1. RuNi2AgAl4 [R-3m], neutral Ru-on-Ni antisite, 32-atom cell: PBE average nearest-neighbor outward relaxation at the defect site 0.004 angstrom, maximum atomic displacement in the host lattice 0.045 angstrom
2. monoclinic Zn4CdMg3O8 [#6], neutral Mg vacancy (V_Mg) (site 3 of 3), 32 atoms per supercell: PBE average nearest-neighbor outward relaxation at the defect site 0.201 angstrom, maximum atomic displacement in the host lattice 0.369 angstrom
3. cubic ZnAg3 [#221], neutral Zn vacancy (V_Zn), 32 atoms per supercell: PBEsol average nearest-neighbor outward relaxation at the defect site -0.019 angstrom, maximum atomic displacement in the host lattice 0.019 angstrom
4. trigonal GaB2Al3N6 [#157], neutral B vacancy (V_B), 36 atoms per supercell: PBEsol average nearest-neighbor outward relaxation at the defect site 0.300 angstrom, maximum atomic displacement in the host lattice 0.372 angstrom
5. cubic ordered Ta0.5Nb0.5Co2 [#216], neutral antisite Ta on the Co sublattice (Ta_Co), 24 atoms per supercell: PBE average nearest-neighbor outward relaxation at the defect site 0.038 angstrom, maximum atomic displacement in the host lattice 0.114 angstrom
6. 4H-Ge [#194], neutral monovacancy (V_Ge) (site 1 of 2), 32 atoms per supercell: PBE average nearest-neighbor outward relaxation at the defect site -0.240 angstrom, maximum atomic displacement in the host lattice 0.394 angstrom
7. orthorhombic NiCoSi4 [#59], neutral Co vacancy (V_Co), 24 atoms per supercell: PBEsol average nearest-neighbor outward relaxation at the defect site -0.085 angstrom, maximum atomic displacement in the host lattice 0.141 angstrom
8. rhombohedral GaAlIn2S6 [#146], neutral antisite Al on the In sublattice (Al_In) (site 2 of 2), 30 atoms per supercell: PBEsol average nearest-neighbor outward relaxation at the defect site -0.131 angstrom, maximum atomic displacement in the host lattice 0.164 angstrom
9. rhombohedral GaInNAs [#160], neutral antisite In on the Ga sublattice (In_Ga), 28 atoms per supercell: PBEsol average nearest-neighbor outward relaxation at the defect site 0.304 angstrom, maximum atomic displacement in the host lattice 0.308 angstrom
10. hexagonal Re2Hf [#194], neutral antisite Hf on the Re sublattice (Hf_Re) (site 2 of 2), 36 atoms per supercell: r²SCAN average nearest-neighbor outward relaxation at the defect site 0.046 angstrom, maximum atomic displacement in the host lattice 0.067 angstrom
11. SiGe5N8 [Pm], neutral N vacancy (site 4 of 8), 28-atom cell: PBE average nearest-neighbor outward relaxation at the defect site -0.098 angstrom, maximum atomic displacement in the host lattice 0.118 angstrom
12. BaSrGa4Te8 [C2], neutral Te vacancy (site 2 of 4), 28-atom cell: PBEsol average nearest-neighbor outward relaxation at the defect site -0.281 angstrom, maximum atomic displacement in the host lattice 0.410 angstrom
13. triclinic Zn5CdTe6 [#1], neutral Te vacancy (V_Te) (site 1 of 6), 24 atoms per supercell: r²SCAN average nearest-neighbor outward relaxation at the defect site -0.027 angstrom, maximum atomic displacement in the host lattice 1.280 angstrom
14. VCrP2Se8 [P1], neutral Cr-on-P antisite, 36-atom cell: r²SCAN+rVV10 average nearest-neighbor outward relaxation at the defect site 0.074 angstrom, maximum atomic displacement in the host lattice 0.172 angstrom
15. chalcopyrite MgGeP2, neutral P vacancy (V_P), 32 atoms per supercell: PBE average nearest-neighbor outward relaxation at the defect site -0.048 angstrom, maximum atomic displacement in the host lattice 0.238 angstrom
16. orthorhombic ordered W0.75Mo0.25Si2 [#65], neutral W vacancy (V_W) (site 2 of 2), 36 atoms per supercell: PBE average nearest-neighbor outward relaxation at the defect site -0.045 angstrom, maximum atomic displacement in the host lattice 0.081 angstrom